First-principles data

When a neutral Hf vacancy in HfTiSe4 (P-3m1) (24-atom cell, from the pure elements) is calculated with DFT-PBEsol (remark: doubtful: it includes the strain energy of another functional's geometry), the formation energy is 6.84 eV.

We ran DFT (LDA) on the point defect Ag$_{Au}$ (next to 6 Ga and 3 Mg) in MgAuGa (P31m, no. 157) (1 in every 9 substituted) (remark: doubtful: it includes the strain energy of another functional's geometry) and found that its substitution energy is 0.69 eV.

When a neutral Al-on-As antisite (next to 1 Al and 3 In) in InAlAs2 (Ima2) (32-atom cell) is calculated with DFT-PBE, the mean outward shift of the defect site's first shell of neighbours is 0.037 Å and the largest shift of a host atom is 0.190 Å.

We ran DFT (LDA) on a free-standing 2D crystal of tetragonal silver iodide (3L) and found that its calculated band gap is 1.26 eV. As measured, bulk AgI (phase not stated) has a band gap of 2.8 eV (298 K).

We ran SCAN on the (010) surface of In$_{3}$PAsSb (Cm, no. 8) (thickness t = 8.9 Å) (remark: doubtful: it includes the strain energy of another functional's geometry) and found that its surface energy is 0.52 J/m².

We ran DFT-PBEsol on the neutral point defect V$_{Zn}$ in hexagonal zinc sulfide (periodic cell with 36 atoms) (remark: doubtful) and found that its net spin moment of the cell is 0.134 μB and its largest spin moment on one atom is 0.018 μB.

When magnesium germanium nitride (P3m1, no. 156) is calculated with PET-MAD-S 1.6 (machine-learned potential), the bulk modulus is 137 GPa.

We ran DFT-PBE on the (11$\bar{2}$0) surface of ordered Sn$_{0.5}$Ge$_{0.25}$Si$_{0.25}$ (R3m, no. 160) (6.4 Å film with H-terminated surfaces) and found that its ionization energy is 4.64 eV.

We ran DFT-r2SCAN on a free-standing 2D crystal of TiSn$_{2}$Se$_{6}$ (C2/m, no. 12) (1 ML) and found that its ionization energy is 5.80 eV.

When the (0001) surface of MoPb$_{2}$ (P6$_{2}$22, no. 180) (thickness t = 12.6 Å) is calculated with DFT-PBEsol, the mean distance to the nearest neighbour is 2.851 Å, the distance between the film's outermost nuclei is 10.52 Å and the shortest distance between two atoms is 2.702 Å.

When the neutral point defect V$_{Ca}$ in calcium hexaboride (Pm$\bar{3}$m, no. 221) (periodic cell with 56 atoms) is calculated with DFT-r2SCAN, the calculated gap between filled and empty levels is 0.000 eV.

We ran DFT-PBE on the (11-20) surface of HfLiGa (P-6m2) (8.8 Å film) and found that its mean distance to the nearest neighbour is 2.642 Å, its distance between the film's outermost nuclei is 7.706 Å and its shortest distance between two atoms is 2.458 Å.

When the (11$\bar{2}$0) surface of ordered HgS$_{0.5}$Te$_{0.5}$ (R3m, no. 160) (thickness t = 6.6 Å) is calculated with DFT-PBEsol, the ionization energy is 5.22 eV.

We ran r2SCAN+rVV10 on Ta$_{2}$NbVN$_{4}$ (Amm2, no. 38) (remark: doubtful: it includes the strain energy of another functional's geometry) and found that its energy of mixing from TaNbN2 and TaVN2 in the Amm2 structure is 18.23 meV/atom.

When the (110) surface of ordered AlP$_{0.5}$As$_{0.5}$ (Pmn2$_{1}$, no. 31) (thickness t = 3.4 Å) is calculated with PW91, the calculated smallest direct gap is 2.703 eV.

When a neutral P interstitial in AlPS2Se2 (P-4) (24-atom cell) is calculated with PBEsol+D3 (remark: doubtful), the net spin moment of the cell is 0.008 μB and the largest spin moment on one atom is 0.001 μB.

When the (100) surface of LaSbOSe$_{2}$ (P4/nmm, no. 129) (thickness t = 8.1 Å) is calculated with LAK, the ionization energy is 5.22 eV.

When ordered Cd$_{0.5}$Zn$_{0.5}$Se$_{0.5}$Te$_{0.5}$ (P3m1, no. 156) is calculated with DFT-r2SCAN, the volume is 28.6 Å³ per atom.

We ran MACE-MPA-0 (machine-learned potential) on the (110) surface of TiSnS$_{4}$ (Imma, no. 74) (thickness t = 5.0 Å) and found that its surface energy is 0.29 J/m².

When the (100) surface of TiW2 (Fmmm) (7.9 Å film) is calculated with DFT-PBE, the density of states within about 0.2 eV of the Fermi level is 1.004 states/eV per atom.

We ran DFT-PBE on KMg$_{2}$AsS (I$\bar{4}$m2, no. 119) and found that its volume is 29.9 Å³ per atom.

We ran r2SCAN+rVV10 on ordered Sb$_{2}$Se$_{1.5}$Te$_{1.5}$ (C2/m, no. 12) and found that its lattice constant a is 20.21 Å, its lattice constant b is 4.158 Å, its lattice constant c is 7.198 Å and its β of the conventional cell is 96.37 °.

When ordered Cs$_{1.5}$Rb$_{0.5}$O (R$\bar{3}$m, no. 166) is calculated with DFT-r2SCAN, the volume is 33.5 Å³ per atom.

When rhombohedral lithium niobate (R3c, no. 161) is calculated with DFT-PBE, the shear modulus (Hill average) is 56.01 GPa, the Young's modulus (Hill average) is 142.5 GPa, the elastic constant C11 is 183.9 GPa, the elastic constant C12 is 57.90 GPa, the elastic constant C13 is 59.88 GPa and the elastic constant C33 is 216.3 GPa. As measured, LiNbO3 (R3c) has a shear modulus of 68 GPa, a Young's modulus of 170 GPa, a C11 of 203 GPa (trigonal, 298 K), a C12 of 53 GPa (single crystal, constant field), a C13 of 75 GPa (single crystal) and a C33 of 245 GPa (trigonal, single crystal, 298 K).

When the (101) surface of tetragonal tungsten disilicide (I4/mmm, no. 139) (thickness t = 14.8 Å) is calculated with DFT-PBE (remark: doubtful: it includes the strain energy of another functional's geometry), the surface energy is 2.17 J/m².

We ran r2SCAN+D3(BJ)-ATM on the (110) surface of antifluorite potassium oxide (Fm$\bar{3}$m, no. 225) (thickness t = 4.5 Å) and found that its ionization energy is 2.26 eV.

We ran HSE06@PBE on Ga3AlPAs3 (R3m) and found that its calculated widest gap near the Fermi level is 1.795 eV and its calculated gap between filled and empty levels is 1.795 eV.

We ran DFT-r2SCAN on a film, in (010) orientation, of Fe$_{3}$Co (~8 Å slab cut parallel to {110} of the cubic parent structure, with Cu occupying the outermost Co sites) and found that its work function is 4.75 eV.

When TaNb$_{2}$P$_{3}$ (Cc, no. 9) is calculated with DFT-PBEsol, the lattice constant a is 4.690 Å, the lattice constant b is 14.07 Å, the lattice constant c is 6.108 Å, the density is 8.203 g/cm³, the mean distance to the nearest neighbour is 2.515 Å and the β of the conventional cell is 112.6 °.

We ran MACE-MPA-0 (machine-learned potential) on YScSi2O7 (C2) and found that its energy of mixing from Sc2Si2O7 and Y2Si2O7 in the C2/m structure is -0.011 meV/atom.

When the (100) surface of Hf$_{4}$N$_{3}$ (I4/mmm, no. 139) (thickness t = 11.2 Å) is calculated with DFT-PBEsol, the surface energy is 1.80 J/m².

When the (110) surface of zinc blende mercury selenide (F$\bar{4}$3m, no. 216) (thickness t = 6.6 Å) is calculated with PBE+D3(BJ), the ionization energy is 5.36 eV. Measurements on HgSe (F-43m) find an ionisation energy of 5.8 eV (photoelectric threshold).